Task: estimate the BEEF-vdW on rescaled rev-vdW-DF2 geometries result for substitutional Cl at the Ta site 3.3 Å below the Si-terminated TaSi2(10-12) surface (Cl relaxes off the site) (remark: the same calculation in rev-vdW-DF2 missed its lab check on pure metals; a host atom moved far off its site; metastable, as a structure with a displaced host atom lies over 1 eV lower).
Answer: energy to replace one tantalum atom with chlorine, referred to gaseous HCl less half a molecule of H2 and to solid tantalum 5.53 eV and energy of segregation from the corresponding site 4.2 Å deep to this site (negative if favorable) -0.40 eV

Task: estimate the r2SCAN+rVV10 on rescaled rev-vdW-DF2 geometries result for a substitutional chlorine impurity on a host site 2.3 Å below the stepped (321) face of molybdenum (remark: the same calculation in rev-vdW-DF2 missed its lab check on pure metals).
Answer: energy to replace one molybdenum atom with chlorine, referred to gaseous HCl less half a molecule of H2 and to solid molybdenum 4.17 eV and energy of segregation from the corresponding site 4.0 Å deep to this site (negative if favorable) 0.07 eV

Task: estimate the RPBE on rescaled rev-vdW-DF2 geometries result for a single Hf_Si defect 1.9 Å beneath the Si-terminated PtSi(011) surface (axes b < a < c) (remark: the same calculation in rev-vdW-DF2 missed its lab check on pure metals).
Answer: E_f(Hf_Si) with respect to solid Hf and Si 0.24 eV and energy of segregation from the corresponding site 5.1 Å deep to this site (negative if favorable) 0.07 eV

Task: estimate the RPBE on rescaled rev-vdW-DF2 geometries result for Ag substituting for one Ni atom at a depth of 0.5 Å in Ni/Si-terminated NiSi(111) (axes b < a < c) (remark: the same calculation in rev-vdW-DF2 missed its lab check on pure metals).
Answer: E_f(Ag_Ni) vs. solid Ag and FM bulk Ni 0.97 eV and energy of segregation from the corresponding site 4.0 Å deep to this site (negative if favorable) -1.37 eV

Q: What does RPBE on rescaled rev-vdW-DF2 geometries give for Br in place of one Al atom in the top plane of the Al/Ni-terminated NiAl(110) surface (Br relaxes off the site) (remark: the same calculation in rev-vdW-DF2 missed its lab check on pure metals; metastable, as the impurity lies lower away from the site)?
A: The energy to replace one aluminum atom with bromine, referred to gaseous HBr less half a molecule of H2 and to solid aluminum is 1.04 eV and the energy of segregation from the corresponding site 4.2 Å deep to this site (negative if favorable) is -3.73 eV.

Q: What does RPBE on rescaled rev-vdW-DF2 geometries give for Mg in place of one Cu atom in the top plane of the Cu(100) surface (remark: the same calculation in rev-vdW-DF2 missed its lab check on pure metals)?
A: The E_f(Mg_Cu) with respect to solid Mg and Cu is -0.56 eV and the energy of segregation from the corresponding site 5.4 Å deep to this site (negative if favorable) is -0.43 eV.

Task: estimate the rev-vdW-DF2 result for Cl substituting for one Al atom at a depth of 2.2 Å in Al/Ir-terminated IrAl(110) (remark: this method missed its lab check on pure metals).
Answer: energy to replace one aluminum atom with chlorine, referred to gaseous HCl less half a molecule of H2 and to solid aluminum 5.93 eV and energy of segregation from the corresponding site 4.4 Å deep to this site (negative if favorable) -0.97 eV

Task: estimate the RPBE on rescaled rev-vdW-DF2 geometries result for Pd_Si in MoSi2(112) (tetragonal phase, Si termination, depth 0.5 Å) (remark: the same calculation in rev-vdW-DF2 missed its lab check on pure metals).
Answer: E_f(Pd_Si) with respect to solid Pd and Si -0.22 eV and energy of segregation from the corresponding site 4.4 Å deep to this site (negative if favorable) -2.44 eV

Q: What does BEEF-vdW on rescaled rev-vdW-DF2 geometries give for the P_Rh defect 2.3 Å beneath the Al/Rh-terminated (110) surface of RhAl (P relaxes off the site) (remark: the same calculation in rev-vdW-DF2 missed its lab check on pure metals; metastable, as a structure with a displaced host atom lies lower)?
A: The formation energy of substitutional P at the Rh site relative to PH3(g) − 3/2 H2(g) and Rh(s) is 2.67 eV and the energy of segregation from the corresponding site 4.3 Å deep to this site (negative if favorable) is -0.69 eV.

Q: What does BEEF-vdW on rescaled rev-vdW-DF2 geometries give for Cl substituting for one Co atom at a depth of 3.8 Å in Co/Si-terminated CoSi2(110) (remark: the same calculation in rev-vdW-DF2 missed its lab check on pure metals)?
A: The formation energy of substitutional Cl on the Co site, with μ_Cl from gas-phase HCl − ½ H2 and μ_Co from ferromagnetic bulk Co is 4.04 eV.

Q: What does r2SCAN+rVV10 on rescaled rev-vdW-DF2 geometries give for one In atom filling a monovacancy 2.2 Å beneath the Rh(111) surface (remark: the same calculation in rev-vdW-DF2 missed its lab check on pure metals; the slab may have a lower magnetic state)?
A: The formation energy of substitutional In at the Rh site relative to InH3(g) − 3/2 H2(g) and Rh(s) is -2.56 eV and the energy of segregation from the corresponding site 4.3 Å deep to this site (negative if favorable) is -0.28 eV.

Task: estimate the RPBE on rescaled rev-vdW-DF2 geometries result for a single In_Al defect 1.1 Å beneath the Al-terminated Al3Ta(110) surface (remark: the same calculation in rev-vdW-DF2 missed its lab check on pure metals).
Answer: formation energy of substitutional In at the Al site relative to InH3(g) − 3/2 H2(g) and Al(s) -0.85 eV and energy of segregation from the corresponding site 4.0 Å deep to this site (negative if favorable) -0.49 eV

Q: What does BEEF-vdW on rescaled rev-vdW-DF2 geometries give for Ge in place of one Pd atom in the top plane of the Pd(111) surface (remark: the same calculation in rev-vdW-DF2 missed its lab check on pure metals)?
A: The E_f(Ge_Pd) with respect to solid Ge and Pd is -1.95 eV and the energy of segregation from the corresponding site 4.5 Å deep to this site (negative if favorable) is -0.31 eV.

Task: estimate the RPBE on rescaled rev-vdW-DF2 geometries result for the Ru_Ni defect at a site 1.7 Å under the (100) surface of ferromagnetically ordered Ni (remark: the same calculation in rev-vdW-DF2 missed its lab check on pure metals).
Answer: E_f(Ru_Ni) vs. solid Ru and FM bulk Ni 0.38 eV and energy of segregation from the corresponding site 5.2 Å deep to this site (negative if favorable) -0.06 eV

Task: estimate the BEEF-vdW on rescaled rev-vdW-DF2 geometries result for Nb in place of one Ti atom 4.7 Å below the Si-terminated C54-TiSi2(111) surface (axes a < b < c) (remark: the same calculation in rev-vdW-DF2 missed its lab check on pure metals; the clean surface is partly reconstructed; run without spin, though it may be magnetic).
Answer: E_f(Nb_Ti) with respect to solid Nb and Ti 0.04 eV

Task: estimate the rev-vdW-DF2 result for a single P_Sc defect 2.6 Å beneath the Sc-terminated ScSi(010) surface (axes c < a < b, P relaxes off the site) (remark: this method missed its lab check on pure metals).
Answer: formation energy of substitutional P at the Sc site relative to PH3(g) − 3/2 H2(g) and Sc(s) 2.46 eV and energy of segregation from the corresponding site 4.8 Å deep to this site (negative if favorable) -0.16 eV

Q: What does BEEF-vdW on rescaled rev-vdW-DF2 geometries give for a single Ta_Si defect 3.2 Å beneath the Si-terminated Mo3Si(110) surface (remark: the same calculation in rev-vdW-DF2 missed its lab check on pure metals)?
A: The E_f(Ta_Si) with respect to solid Ta and Si is 1.71 eV.

Task: estimate the r2SCAN+rVV10 on rescaled rev-vdW-DF2 geometries result for Cl in place of one Ru atom 4.2 Å below the Ru/Si-terminated CsCl-type RuSi(110) surface (remark: the same calculation in rev-vdW-DF2 missed its lab check on pure metals).
Answer: energy to replace one ruthenium atom with chlorine, referred to gaseous HCl less half a molecule of H2 and to solid ruthenium 6.90 eV

Task: estimate the RPBE on rescaled rev-vdW-DF2 geometries result for F_Ta in ε-TaN(10-11) (N termination, site depth 0.6 Å) (F relaxes off the site) (remark: the same calculation in rev-vdW-DF2 missed its lab check on pure metals; metastable, as the impurity lies over 1 eV lower away from the site).
Answer: energy to replace one tantalum atom with fluorine, referred to gaseous HF less half a molecule of H2 and to solid tantalum 0.11 eV

Task: estimate the rev-vdW-DF2 result for one indium atom incorporated in delta-phase Ni2Si at the silicon lattice site 0.6 Å below the (100) surface terminated by nickel (axes b < a < c, In relaxes off the site) (remark: this method missed its lab check on pure metals; the clean slab may be magnetic; run without spin, though it may be magnetic).
Answer: formation energy of substitutional In at the Si site relative to InH3(g) − 3/2 H2(g) and Si(s) -1.18 eV

Q: What does RPBE on rescaled rev-vdW-DF2 geometries give for Sb substituting for one Ir atom in the first layer of the Ir(111) surface (Sb relaxes off the site) (remark: the same calculation in rev-vdW-DF2 missed its lab check on pure metals)?
A: The formation energy of substitutional Sb at the Ir site relative to SbH3(g) − 3/2 H2(g) and Ir(s) is -1.96 eV and the energy of segregation from the corresponding site 4.4 Å deep to this site (negative if favorable) is -2.28 eV.

Q: What does RPBE on r2SCAN geometries give for Ir-for-Ta substitution in amorphous Ta4N (mean over sites) (remark: not checked against measurements; a learned potential made the glass)?
A: The substitutional energy with respect to bulk iridium and bulk tantalum is -0.14 eV.

Task: estimate the r2SCAN+rVV10 on rescaled rev-vdW-DF2 geometries result for the Mo_Sc defect 2.6 Å beneath the Al/Sc-terminated (111) surface of Al3Sc (remark: the same calculation in rev-vdW-DF2 missed its lab check on pure metals; run without spin, though it may be magnetic).
Answer: E_f(Mo_Sc) with respect to solid Mo and Sc 0.98 eV and energy of segregation from the corresponding site 4.9 Å deep to this site (negative if favorable) -0.45 eV

Task: estimate the RPBE on rescaled rev-vdW-DF2 geometries result for one Ru atom filling a monovacancy 4.6 Å beneath the Nb(110) surface (remark: the same calculation in rev-vdW-DF2 missed its lab check on pure metals).
Answer: E_f(Ru_Nb) with respect to solid Ru and Nb -1.06 eV